Simulation summary

Crystal  System  Functional  Remark  Activation barrier with respect to the separately adsorbed reactants [eV]
reaction NiCp(NO)* + H* → Ni(NO)* + CpH* on Al/Ni-terminated NiAl(110) precovered with 10.7 H per nm²  0.94 nm² cell  RPBE//rev-vdW-DF2  the layer rearranges into a higher form than its reference, and a lower one may exist; the path's real top is probably higher; the barrier may be too low, as DFT didn't follow the whole path; a lower path may have been missed; only an estimate, as no saddle converged  1.48
the reaction NH3* + O* → NH2* + OH* on Al/Cu-terminated η2-CuAl(001) (axes b < c < a)  -  r²SCAN+rVV10//rev-vdW-DF2  the same calculation in rev-vdW-DF2 missed its lab check; a lower minimum lies just before the saddle; the top lies below the separated reactants or products  -0.06